DFT results

We ran ωB97M-V//r²SCAN+rVV10 on the reaction Zr(acnac)* + F* + Hacnac(g) → Zr(acnac)2* + HF(g) (acnac = 4-iminopent-2-en-2-olate) at a top Zr atom (originally bonded to 6 F; already out on the surface, 6.4 Å from its lattice site) on fluorinated (-111) surface of monoclinic ZrO2 with 18.0 F atoms per nm² (1.33 nm² supercell with the surface rebuilt) (remark: not checked against measurements; includes a rearrangement of the surface; the surface has many rebuilt forms, and lower ones may exist; the surface is metastable, as it has a lower form) and found that its reaction energy of the ligand's uptake is -0.70 eV. We ran ωB97M-V//r²SCAN+rVV10 on the reaction Ga* + Htfac(g) → Ga(tfac)* + H* (on O) (tfac = trifluoroacetylacetonate) at a top Ga atom (originally bonded to 3 O) on bare beta-Ga2O3(010) (simulation cell with a 1.37 nm² cross-section parallel to the surface) (remark: not checked against measurements; a state may be metastable; the surface is metastable, as it has a lower form) and found that its reaction energy of the ligand's uptake is -3.76 eV. When the reaction Hf* + F* + Zn(C2H5)2(g) → Hf(C2H5)* + ZnF(C2H5)(g) at a top Hf atom (originally bonded to 6 F) on glassy HfOF2 (simulation cell with a 1.39 nm² cross-section parallel to the surface) is calculated with HSE06-D3(BJ)//r²SCAN+rVV10 (remark: not checked against measurements; a state may be metastable; one site of one small amorphous model), the reaction energy of the ligand's uptake is 1.05 eV. When the reaction CuCl2* + PMe3(g) → CuCl2(PMe3)* at a top Cu atom (originally bonded to 3 O) on pristine CuO(111) surface (simulation cell with a 1.39 nm² cross-section parallel to the surface) is calculated with HSE06-D3(BJ)//r²SCAN+rVV10 (remark: not checked against measurements; a state may be metastable; r2SCAN+rVV10 distorts this crystal's cell), the reaction energy of the ligand's uptake is -1.01 eV. We ran r²SCAN+rVV10 on the reaction In* + en(g) → In(en)* (en = ethylenediamine) at a top In atom (originally bonded to 3 O and 3 F) on fluorinated bixbyite In2O3(111), with 3.4 F per nm² (1.78 nm² cell) (remark: not checked against measurements) and found that its reaction energy of the ligand's uptake is -1.65 eV. When the reaction Sc* + F* + SiBr4(g) → ScBr* + SiFBr3(g) at a top Sc atom (originally bonded to 6 F) on sixfold-coordinated site on ScF3(100) (simulation cell with a 1.62 nm² cross-section parallel to the surface) is calculated with ωB97M-V//r²SCAN+rVV10 (remark: not checked against measurements), the reaction energy of the ligand's uptake is -0.62 eV. When the reaction BaH* + F* + H2(g) → BaH2* + HF(g) at a top Ba atom (originally bonded to 7 F) on BaF2(111) (1.48 nm² cell) is calculated with r²SCAN+rVV10 (remark: not checked against measurements), the reaction energy of the ligand's uptake is 2.52 eV. When the reaction Sn(C2H5)3* + F* + Zn(C2H5)2(g) → Sn(C2H5)4* + ZnF(C2H5)(g) at a top Sn atom (originally bonded to 5 O and 1 F) on fluorinated rutile SnO2(110) surface with F coverage of 9.3 nm⁻² (simulation cell with a 1.29 nm² cross-section parallel to the surface) is calculated with rev-vdW-DF2//r²SCAN+rVV10 (remark: not checked against measurements; a state may be metastable; sensitive to the slab's thickness), the reaction energy of the ligand's uptake is 1.00 eV. We ran RPBE//r²SCAN+rVV10 on the reaction Zr(acac)3* + F* + Hacac(g) → Zr(acac)4* + HF(g) at a top Zr atom (originally bonded to 6 F) on glassy ZrF4 (simulation cell with a 1.39 nm² cross-section parallel to the surface) (remark: not checked against measurements; a state may be metastable; crowded by its periodic images; one site of one small amorphous model) and found that its reaction energy of the ligand's uptake is 1.60 eV. We ran RPBE//r²SCAN+rVV10 on the reaction Hf(CH3)* + F* + CH4(g) → Hf(CH3)2* + HF(g) at a top Hf atom (originally bonded to 6 F) on HfF4(-111) (1.78 nm² cell) (remark: not checked against measurements) and found that its reaction energy of the ligand's uptake is 2.48 eV. When the reaction SnBr2* + F* + HBr(g) → SnBr3* + HF(g) at a top Sn atom (originally bonded to 6 F) on SnF4(001) (1.65 nm² cell) is calculated with RPBE//r²SCAN+rVV10 (remark: not checked against measurements; a state may be metastable), the reaction energy of the ligand's uptake is -0.12 eV. When the reaction Al(C2H5)2* + F* + C2H6(g) → Al(C2H5)3* + HF(g) at a top Al atom (originally bonded to 6 F) on sixfold-coordinated site on the α-AlF3 (01-12) surface (simulation cell with a 1.92 nm² cross-section parallel to the surface) is calculated with ωB97M-V//r²SCAN+rVV10 (remark: not checked against measurements; a state may be metastable), the reaction energy of the ligand's uptake is 3.21 eV. We ran ωB97M-V//r²SCAN+rVV10 on the reaction Ag* + DME(g) → Ag(DME)* (DME = 1,2-dimethoxyethane) at a top Ag atom (originally bonded to 4 Cl) on (100) facet of AgCl (simulation cell with a 1.81 nm² cross-section parallel to the surface) (remark: not checked against measurements; the whole slab distorted, so it may not be the real surface) and found that its reaction energy of the ligand's uptake is -0.81 eV. We ran RPBE//r²SCAN+rVV10 on the reaction La(dmae)* + F* + Hdmae(g) → La(dmae)2* + HF(g) (dmae = 2-dimethylaminoethoxide) at a top La atom (originally bonded to 9 F) on (0001) facet of LaF3 (simulation cell with a 1.33 nm² cross-section parallel to the surface) (remark: not checked against measurements; a state may be metastable; crowded by its periodic images) and found that its reaction energy of the ligand's uptake is 1.05 eV. When the reaction Cu(PF3)* + PF3(g) → Cu(PF3)2* at a top Cu atom (originally bonded to 4 Cl) on CuCl2(001) (1.67 nm² cell) is calculated with HSE06-D3(BJ)//r²SCAN+rVV10 (remark: not checked against measurements; a lower magnetic state may exist; a state may be metastable; an electron also moves, which the equation doesn't show; another spin state is close in energy; its electronic state is in doubt), the reaction energy of the ligand's uptake is 0.75 eV. When the reaction In* + F* + Hacnac(g) → In(acnac)* + HF(g) (acnac = 4-iminopent-2-en-2-olate) at a top In atom (originally bonded to 6 F) on InF3(01-12) (1.17 nm² cell) is calculated with ωB97M-V//r²SCAN+rVV10 (remark: not checked against measurements), the reaction energy of the ligand's uptake is -0.52 eV.